DFT results

formula  space group  functional  result
CuSe2Br  P21/c  r2SCAN+rVV10  mean Bader basin volume V_Bader of Cu 14.6 Å³; mean Bader basin volume V_Bader of Se 26.6 Å³; mean Bader basin volume V_Bader of Br 32.3 Å³
CdCsF₅Rb₂  Immm, No. 71  r2SCAN meta-GGA  mean Bader basin volume V_Bader of Cs 36.1 Å³; mean Bader basin volume V_Bader of Rb 25.8 Å³; mean Bader basin volume V_Bader of Cd 13.7 Å³; mean Bader basin volume V_Bader of F 16.5 Å³
Cd₂PbTh  P4/mmm, No. 123  r2SCAN meta-GGA  mean Bader basin volume V_Bader of Th 25.8 Å³; mean Bader basin volume V_Bader of Cd 25.2 Å³; mean Bader basin volume V_Bader of Pb 30.6 Å³
Bi₃CoO₇  Ama2, No. 40  r2SCAN+U  mean Bader basin volume V_Bader of Bi 16.2 Å³; mean Bader basin volume V_Bader of Co 7.8 Å³; mean Bader basin volume V_Bader of O 12.7 Å³
ScNb5C6  C2/m  r2SCAN meta-GGA  mean Bader basin volume V_Bader of Sc 8.5 Å³; mean Bader basin volume V_Bader of Nb 10.9 Å³; mean Bader basin volume V_Bader of C 12.2 Å³
lanthanum sesquicarbide (La₂C₃)  I4̄3d, No. 220  r2SCAN meta-GGA  mean Bader basin volume V_Bader of La 21.9 Å³; mean Bader basin volume V_Bader of C 14.1 Å³
ScRhAgAu  Pmmm  r2SCAN meta-GGA  mean Bader basin volume V_Bader of Sc 10.1 Å³; mean Bader basin volume V_Bader of Rh 18.9 Å³; mean Bader basin volume V_Bader of Ag 16.7 Å³; mean Bader basin volume V_Bader of Au 20.6 Å³
Fe₇O₁₆Si₄  P2₁/c, No. 14  r2SCAN+U  mean Bader basin volume V_Bader of Fe 9.4 Å³; mean Bader basin volume V_Bader of Si 2.8 Å³; mean Bader basin volume V_Bader of O 13.7 Å³
CoCrMo  Imma, No. 74  r2SCAN meta-GGA  mean Bader basin volume V_Bader of Mo 15.0 Å³; mean Bader basin volume V_Bader of Cr 10.5 Å³; mean Bader basin volume V_Bader of Co 11.9 Å³
Pt₃Si₂Y₃  Pnma, No. 62  r2SCAN meta-GGA  mean Bader basin volume V_Bader of Y 15.3 Å³; mean Bader basin volume V_Bader of Pt 27.5 Å³; mean Bader basin volume V_Bader of Si 15.0 Å³
AgC₂Y₄  Cmcm, No. 63  r2SCAN meta-GGA  mean Bader basin volume V_Bader of Y 17.2 Å³; mean Bader basin volume V_Bader of Ag 35.7 Å³; mean Bader basin volume V_Bader of C 21.9 Å³
BIn₂Pt₂Rh₄  I4/mmm, No. 139  r2SCAN meta-GGA  mean Bader basin volume V_Bader of Rh 15.6 Å³; mean Bader basin volume V_Bader of Pt 18.0 Å³; mean Bader basin volume V_Bader of In 14.0 Å³; mean Bader basin volume V_Bader of B 5.4 Å³
Br₂PSe₄Tl₅  Amm2, No. 38  r2SCAN+rVV10  mean Bader basin volume V_Bader of Tl 32.7 Å³; mean Bader basin volume V_Bader of P 15.0 Å³; mean Bader basin volume V_Bader of Se 32.2 Å³; mean Bader basin volume V_Bader of Br 35.5 Å³
F₃SV  P2₁/c, No. 14  r2SCAN+U  mean Bader basin volume V_Bader of V 8.5 Å³; mean Bader basin volume V_Bader of S 22.4 Å³; mean Bader basin volume V_Bader of F 14.4 Å³
Ag₄CuPd₅  P4/mmm, No. 123  r2SCAN meta-GGA  mean Bader basin volume V_Bader of Pd 16.3 Å³; mean Bader basin volume V_Bader of Cu 10.9 Å³; mean Bader basin volume V_Bader of Ag 15.6 Å³
AgCTh₃  Cmcm, No. 63  r2SCAN meta-GGA  mean Bader basin volume V_Bader of Th 26.9 Å³; mean Bader basin volume V_Bader of Ag 28.9 Å³; mean Bader basin volume V_Bader of C 15.6 Å³
C₂SSc₆  P3̄1m, No. 162  r2SCAN meta-GGA  mean Bader basin volume V_Bader of Sc 17.9 Å³; mean Bader basin volume V_Bader of C 19.0 Å³; mean Bader basin volume V_Bader of S 25.5 Å³
PuZrB4  P6/mmm  r2SCAN meta-GGA  mean Bader basin volume V_Bader of Pu 17.4 Å³; mean Bader basin volume V_Bader of Zr 11.7 Å³; mean Bader basin volume V_Bader of B 9.4 Å³
AuF₉Li₂Rb₃  P3̄m1, No. 164  r2SCAN meta-GGA  mean Bader basin volume V_Bader of Rb 23.5 Å³; mean Bader basin volume V_Bader of Li 3.3 Å³; mean Bader basin volume V_Bader of Au 12.7 Å³; mean Bader basin volume V_Bader of F 15.3 Å³
BiGe₂Sc₆Te₃  C2/m, No. 12  r2SCAN meta-GGA  mean Bader basin volume V_Bader of Sc 12.2 Å³; mean Bader basin volume V_Bader of Ge 33.2 Å³; mean Bader basin volume V_Bader of Bi 38.3 Å³; mean Bader basin volume V_Bader of Te 38.4 Å³
Al5P3S3  Pmm2  r2SCAN meta-GGA  mean Bader basin volume V_Bader of Al 5.9 Å³; mean Bader basin volume V_Bader of P 34.4 Å³; mean Bader basin volume V_Bader of S 34.0 Å³
AlBi₂CrO₆  R3, No. 146  r2SCAN+U  mean Bader basin volume V_Bader of Bi 16.8 Å³; mean Bader basin volume V_Bader of Al 3.2 Å³; mean Bader basin volume V_Bader of Cr 7.5 Å³; mean Bader basin volume V_Bader of O 11.9 Å³
F₆Na₂W  P4₂/mnm, No. 136  r2SCAN+U  mean Bader basin volume V_Bader of Na 8.2 Å³; mean Bader basin volume V_Bader of W 11.6 Å³; mean Bader basin volume V_Bader of F 16.5 Å³
AgPtY₂  P2₁/m, No. 11  r2SCAN meta-GGA  mean Bader basin volume V_Bader of Y 16.3 Å³; mean Bader basin volume V_Bader of Pt 32.4 Å³; mean Bader basin volume V_Bader of Ag 27.9 Å³
Bi₄Fe₄O₁₅SrTi  Cm, No. 8  r2SCAN+U  mean Bader basin volume V_Bader of Sr 16.7 Å³; mean Bader basin volume V_Bader of Bi 19.3 Å³; mean Bader basin volume V_Bader of Fe 8.4 Å³; mean Bader basin volume V_Bader of Ti 7.4 Å³; mean Bader basin volume V_Bader of O 13.6 Å³
bismuth sulphate (Bi₂(SO₄)₃)  C2/c, No. 15  r2SCAN meta-GGA  mean Bader basin volume V_Bader of Bi 18.6 Å³; mean Bader basin volume V_Bader of S 3.5 Å³; mean Bader basin volume V_Bader of O 17.0 Å³
Ba₅Bi₃Cl  I4/mcm, No. 140  r2SCAN+rVV10  mean Bader basin volume V_Bader of Ba 32.4 Å³; mean Bader basin volume V_Bader of Bi 62.4 Å³; mean Bader basin volume V_Bader of Cl 32.6 Å³
F₁₁Nb₂Ra  Ibam, No. 72  r2SCAN meta-GGA  mean Bader basin volume V_Bader of Ra 28.7 Å³; mean Bader basin volume V_Bader of Nb 9.4 Å³; mean Bader basin volume V_Bader of F 15.0 Å³
C₁₀H₄F₂  P2₁/c, No. 14  r2SCAN+rVV10  mean Bader basin volume V_Bader of C 11.1 Å³; mean Bader basin volume V_Bader of H 5.6 Å³; mean Bader basin volume V_Bader of F 15.9 Å³
Fe₆Mn₆Zr  Cm, No. 8  r2SCAN meta-GGA  mean Bader basin volume V_Bader of Zr 15.0 Å³; mean Bader basin volume V_Bader of Mn 13.4 Å³; mean Bader basin volume V_Bader of Fe 13.7 Å³
Ba2SrAg6  P6/mmm  r2SCAN meta-GGA  mean Bader basin volume V_Bader of Ba 28.4 Å³; mean Bader basin volume V_Bader of Sr 21.9 Å³; mean Bader basin volume V_Bader of Ag 30.1 Å³
B₂K₃O₁₂Ta₃  P6̄2m, No. 189  r2SCAN meta-GGA  mean Bader basin volume V_Bader of K 17.9 Å³; mean Bader basin volume V_Bader of Ta 8.9 Å³; mean Bader basin volume V_Bader of B 1.8 Å³; mean Bader basin volume V_Bader of O 14.8 Å³